Calculated properties

Calculations on the surface reaction SiH3N(CH3)2(a) → SiH2N(CH3)2(a) + H(a) on the Si termination of hexagonal MoSi2(10-11) with RPBE//rev-vdW-DF2 (remark: not checked against measurements; the surface itself rearranges) yield a reaction energy for separately adsorbed reactants and products of -0.98 eV.

With LDA, we obtain for polar orthorhombic (Pca21) HfO2 with Ca on 3.12% of the cation sites and compensating vacancies on 1.56% of the O sites ((001) film at -3% biaxial strain, one quasi-random Hf31CaO63 cell, lowest unconstrained path found for polarization reversal in 32 formula units) (remark: not checked against measurements; the path passes a structure below both polar states) an energy barrier for polarization reversal of 26.7 meV per formula unit.

Calculations on the aqueous cleavage of the Sn-O bond of Sn(OH)3-OIn(OH)2(H2O) (a cluster model of an oxide of In, Ga, Zn or Sn, such as IGZO or ITO) by F⁻ (3 additional explicit H₂O, etchant at 1 mol L⁻¹, path starting with binding of the new group at the metal center) with r²SCAN-D4/SMD//B3LYP-D4 (remark: this method missed its lab check; includes the metal's uptake of water; the metal may hold too few waters; forms with a further bridge, which can be much lower, were left out) yield a Gibbs energy change ΔG for forming the prereaction complex from the separated reactants at 25 °C of -65.7 kJ/mol, a Gibbs free energy of the first transition state (Sn-F bond formation) relative to the separated reactants at 25 °C of -46.6 kJ/mol, an intermediate free energy referenced to the free reactants (bond not yet broken, entering group other than water bonded to the metal, 25 °C) of -105.5 kJ/mol, a ΔG‡(TS2) with respect to the separated reactants for Sn–O bond scission at 25 °C of -62.1 kJ/mol and a Gibbs energy ΔG of the post-reactive complex relative to the reactants at infinite separation (25 °C) of -66.6 kJ/mol.

Calculations on the fourth transition state in the aqueous cleavage of the Si-N bond of Si(NH2)3-N(CH3)SiH3 (a cluster model of SiCN) by water (3 further explicit waters, in pure water, associative path; at this point: Si-N breaks) with ωB97M-V/SMD//B3LYP-D4 yield a Wiberg bond order (WBO) of the silicon–nitrogen bond to the leaving group of 0.23, an IAO-derived charge of the silicon center of 1.71 e and an IAO atomic charge on the departing N atom of -0.81 e.

With DD-r²SCAN + one-dimensional multiphonon theory with HSE06 coupling, we obtain for Al on In's site in bixbyite In2O3 in Ia-3 (on the In site with 6 O neighbours at a mean 2.19 Å, net spin 1 μB at charge +1 and 0 μB at charge 0, in a metastable form at charge 0) (remark: other routes probably dominate; such values missed their lab check badly, and real capture can be far faster) an electron capture cross-section σ_n at 300 K via direct multiphonon emission, defect charge q = +1 before capture of 6.2e-19 cm².

With r²SCAN+rVV10//rev-vdW-DF2, we obtain for the CCHCHCHCH(C)O/Ru(10-11) adsorption system (remark: the same calculation in rev-vdW-DF2 missed its lab check) a formation energy E_f with respect to gaseous CH4, H2O and H2 of 5.87 eV.

Calculations on an O atom (neighbours Ga at 1.80 Å (which has 4 O), Ga at 1.85 Å (4 O); 2.67 Å from the defect) at an O vacancy (charge +1; the missing O was bonded to 3 Ga; nearest metals Ga at 1.5 Å, Ga at 1.8 Å, Ga at 2.3 Å, Ga at 3.2 Å and Ga at 3.3 Å) in amorphous-phase Ga2O3 with HSE06 on r²SCAN geometries (remark: a learned potential made the glass; this form is never the stable one in HSE06) yield an integrated s spin density within the atom's PAW sphere of 0.005 electrons and a p component of the local spin magnetization in the PAW sphere of 0.106 electrons.

Calculations on the surface reaction TiF2(ads) + H(ads) → TiF(ads) + HF(ads) on γ-TiAl(110), Al-terminated with rev-vdW-DF2 (remark: this method puts whole depositions too far uphill) yield a reaction energy for separately adsorbed reactants and products of 2.61 eV.

Calculations on germanium interstitial in hydrogenated silicon nitride glass (SiN:H), 20 at.% hydrogen (charge state q = +1, lowest-energy site per supercell, averaged over supercells) with r2SCAN (remark: this method missed its lab check; the glass is a bond-switching model; the guest binds to a flaw of the glass in some cells) yield a nearest-neighbour distance from Ge of 1.93 Å.

Calculations on a 2-atom Rh cluster on monolayer MoTe2 (lowest form found, unreacted with the surface) with r²SCAN+rVV10 (remark: this method missed its lab check; an atom lies within the surface; a much lower form may have been missed) yield an island binding energy per atom with respect to well-separated adatoms (> 0 if bound) of 0.73 eV, a single-atom removal energy, referenced to an isolated adatom on the surface of 1.47 eV, a ΔE per atom relative to bulk metal of 1.99 eV and an energy released per atom on forming the adsorbed cluster from free gas-phase atoms (positive if exothermic) of 3.80 eV.

With HISS, we obtain for missing O atom with F added, near the boundary of amorphous Al2O3 on amorphous SiO2 (z = 1.2 Å into amorphous Al2O3, with z = 0 at interface 1) (remark: one site in one model; a nearby site is lower; a lower state of another sort isn't counted; includes a wider rearrangement of the stack; a lower structure may be missing; not checked against measurements) a ΔE of the passivation reaction with F2 molecules as reference, E_F = midgap of a-Al2O3 (ΔE < 0 exothermic) of -5.56 eV and a passivation energy relative to HF less 1/2 H2, E_F at midgap of amorphous Al2O3 (negative if exothermic) of -2.52 eV.

With r2SCAN, we obtain for a Zn atom (neighbours O at 1.97, 2.11, 2.21 and 2.41 Å; H at 1.62 Å; nearest metal Zn at 2.70 Å; 1.62 Å from the defect) at interstitial H (charge -1; as H on metal; nearest metals Zn at 1.6 Å, In at 2.1 Å, Zn at 2.6 Å, Zn at 3.2 Å and Zn at 3.2 Å) in amorphous In-Zn-O with In:Zn = 1:5 (remark: not checked against measurements; a learned potential made the glass; usually not the lowest form at this charge; without the cell's charged background, about 0.2 eV higher per unit of positive charge; with the core hole its sign may differ) a Zn 1s XPS binding energy shift (initial-state approximation) referenced to the mean of all Zn sites in the defect-free film of 0.99 eV and an initial-state ΔBE(Zn 1s) vs. the same atom without the defect of 0.04 eV.

With ωB97M-V//ωB97X-D3(BJ), we obtain for the reactant complex of the gas-phase reaction Ru(tmm)(CO)2 + Si(OOH)(OSiH3)3 → RuH(OOSi(OSiH3)3)(tmm)(CO)2 (singlet; second reactant: a molecular model of a hydroperoxide; surface modeled: silica; tmm: trimethylenemethane) (remark: not checked against measurements) a H_rel (298 K, separated reactants as zero) of -140.1 kJ/mol.

With ωB97X-D3(BJ), we obtain for gaseous PdCp(allyl) (name: (allyl)(cyclopentadienyl)palladium) a Pd Hirshfeld charge of 0.60 e, a Hirshfeld charge on the Cp ligand of -0.39 e and a total Hirshfeld charge of the allyl fragment of -0.22 e.

With HSE06 on r²SCAN geometries, we obtain for an O atom (bonded to 2 In and 2 Ga; 3.49 Å from the defect) at interstitial H (charge -1; as a hydroxyl; nearest metals Ga at 2.5 Å, Ga at 2.5 Å, Ga at 2.5 Å, In at 2.5 Å and Ga at 3.1 Å) in amorphous In-Ga-O with In:Ga = 1:1 (remark: such values missed their lab check; a learned potential made the glass; metals trap two of the electrons, and in HSE06 such forms are almost never as stable as charge +1; includes a lasting rearrangement of the glass) a nuclear quadrupole coupling constant C_Q of ¹⁷O of -2.48 MHz.

Calculations on a stack of monoclinic ZrO2(001) on amorphous SiO2 (int. 1) with HSE06 (remark: one small model of the interface; this method missed its lab check) yield a valence band offset (VBM of monoclinic ZrO2 less that of amorphous SiO2) of 0.53 eV and a conduction band offset (CBM of amorphous SiO2 less that of monoclinic ZrO2) of 1.73 eV.

With r²SCAN+rVV10, we obtain for gadolinium-doped wurtzite GaN (33.3% of cation sites) ((0001)-oriented film at -2% biaxial strain, single Ga32Gd16N48 special quasirandom structure) (remark: not checked against measurements) a thickness coupling coefficient kt² of 3.1 %.

Calculations on strontium- and tantalum-doped TiO2 anatase (1 Sr and 2 Ta in place of titanium in 8 formula units) (most stable of the configurations tested, unstressed) with r²SCAN+rVV10 (remark: this method missed its lab check; these methods wrongly put other TiO2 phases below rutile) yield an energy relative to rutile of -89.3 meV per formula unit.

Calculations on Sr substituting for Hf paired with an O vacancy at the 180° domain wall on (010) in polar orthorhombic (Pca2₁) Hf0.5Zr0.5O2 (Pbca-like wall with tetragonal mode reversed and polar layers in registry, layered cation order along c, q = 0, defect pair at (0, 0, 0) and (0.25, -0.25, 0.25) in the nonpolar parent cell, 3-fold coordinated O site, one pair per 53 Å² of wall, wall motion with O passing through the cation plane) with PBEsol on r²SCAN+rVV10 geometries (remark: not checked against measurements) yield an activation energy of the single wall step that crosses the defect, taken in the easier direction of 0.778 eV, a domain-wall step barrier through the defect, harder direction of 0.960 eV, a ΔE_barrier for the DW to pass the defect, overall, easier direction of 0.848 eV, an E_a for domain-wall motion past the defect (overall, hard direction) of 0.960 eV and a pristine-wall migration barrier for the same area of wall of 0.729 eV.

Calculations on the reaction CCHCHCHCHCC* → CCCHCHCHCC* + H* on Mo(110) with harmonic transition-state theory on RPBE//rev-vdW-DF2 yield a log₁₀ of the forward rate constant k_f (s⁻¹) at 200 °C of 4.2, a log₁₀ of the forward rate constant k_f (s⁻¹) at 300 °C of 5.8, a log₁₀ of the forward rate constant k_f (s⁻¹) at 400 °C of 6.9 and a common logarithm of the rate constant of the back reaction in s⁻¹ per site, at 300 °C and unit coverages of 3.2.

With r²SCAN+rVV10, we obtain for baddeleyite-type (P21/c) ZrO2 with Sn substituting 6.25% of the cations and uncompensated vacancies on 1.56% of the O sites (fully relaxed Zr30Sn2O63 supercell, one special quasi-random structure) (remark: not checked against measurements) a short lattice constant of the pseudocubic cell of 5.113 Å, a b_pc (a_pc ≤ b_pc ≤ c_pc) of 5.232 Å and a longest edge of the pseudocubic cell of 5.293 Å.

With r²SCAN on HSE06 geometries, we obtain for Zn_Si in 4H-silicon carbide in No. 186 (4H polytype, charge +1, spin 3/2, on the hexagonal site of Si, about C3v symmetry, nucleus: Si with 4 C at 1.87 to 1.89 Å, 1.87 Å from the atom with the most spin, mean of 6 alike) a Voronoi atomic spin population ρ of 0.006 electrons.

With ωB97M-V//ωB97X-D3(BJ), we obtain for the gas-phase dissociative ionization e⁻ + CuCl(NMe3) → CuCl⁺ + NMe3 + 2 e⁻ (remark: not checked against measurements) a thermochemical onset at 0 K of 11.87 eV.

With r²SCAN on HSE06 geometries, we obtain for Au_Hf in monoclinic hafnium oxide (charge 0, spin 1/2, about C1 symmetry, nucleus: O with 1 Au at 1.98 Å and 2 Hf at 2.09 to 2.13 Å, 2.77 Å from the atom with the most spin) (remark: this charge is never the stable one) a ¹⁷O quadrupole coupling constant of -7.25 MHz and a Voronoi atomic spin population ρ of 0.019 electrons.

Calculations on the reaction Ti(CH3)2(Cp)* → Ti(CH3)(Cp)* + CH3* on Al-terminated Al3Ti(110) with harmonic transition-state theory on rev-vdW-DF2 (remark: this method missed its lab check on barriers) yield a log₁₀ of the forward rate constant k_f (s⁻¹) at 200 °C of 11.9, a log₁₀ of the forward rate constant k_f (s⁻¹) at 300 °C of 12.1, a log₁₀ of the forward rate constant k_f (s⁻¹) at 400 °C of 12.2 and a common logarithm of the rate constant of the back reaction in s⁻¹ per site, at 300 °C and unit coverages of 9.8.

With PBE0-D3(BJ), we obtain for the gas-phase reaction RuOF3 → RuF3 + O (remark: not checked against measurements) an enthalpy change for the reaction at 298 K of 375.8 kJ/mol and an entropy change on reaction at a temperature of 298 K and a pressure of 1 bar of 138 J/(mol K).

Calculations on the reaction C2H3O2* + H2 → AcOH + H* at a full inhibitor layer of acetic acid (bound by AcOH + OH* → C2H3O2* + H2O; 5.6 per nm²) on Cu2O(100) with 5.6 bridging OH per nm² (a model of copper's native oxide) (1.43 nm² cell) with r²SCAN+rVV10 (remark: this method missed its lab check on layers' densities and losses; a lower path may exist; the reference surface relaxed to a lower form) yield a barrier height measured from the adsorbed state of 0.74 eV and an E_TS relative to the separated reactants of 0.69 eV.

With detailed balance with unit sticking on optB88-vdW//rev-vdW-DF2, we obtain for Ir(C2H4)2Cp adsorbed on Ir(111) (remark: the same calculation in rev-vdW-DF2 missed its lab check on binding energies) a log10 of the rate constant for desorption in s⁻¹ at 200 °C of 6.9, a log10 of the rate constant for desorption in s⁻¹ at 300 °C of 8.9 and a log10 of the rate constant for desorption in s⁻¹ at 400 °C of 10.3.

Calculations on loss of one Cl atom from adsorbed SiCl2I to the surface, forming SiClI* and Cl*, on Si-terminated NbSi2(10-12) with RPBE//rev-vdW-DF2 yield an activation barrier relative to the adsorbed reactant of 0.35 eV.

Calculations on the reaction Rh(acac)(CO)2(g) + 1/2 [Al(N(CH3)2)3]2(g) → RhAl(s) + CH3CCC(CH3)O(g) + 1/2 HN(CH3)2(g) + 5/2 CH3NCH2(g) + 2 CO(g) + 1/2 H2(g) + H2O(g) (acac: acetylacetonate) with ωB97M-V with measured sublimation enthalpies and rev-vdW-DF2's formation energy of the solid (remark: this method missed its lab check) yield an enthalpy of reaction at 298 K of 4.53 eV.

Calculations on an isolated system of one neutral sodium atom and one neutral zirconium atom (lowest-energy spin-unrestricted solution found) with scalar-relativistic r²SCAN yield a N_α − N_β at R = 0.2 Å of 1, a N_α − N_β at R = 0.25 Å of 1, a N_α − N_β at R = 0.3 Å of 1, a N_α − N_β at R = 0.35 Å of 1, a N_α − N_β at R = 0.4 Å of 1 and a N_α − N_β at R = 0.45 Å of 1.

With r²SCAN-D4//ωB97X-D3(BJ), we obtain for the gas-phase dissociative electron attachment e⁻ + V(vinyl)Cl3 → V(vinyl)Cl2 + Cl⁻ (remark: not checked against measurements) a thermochemical onset at 0 K of 0.00 eV.